According to PBEsol, V3Ta (Fm-3m) has a magnetization M of 0.00 Bohr magnetons per atom.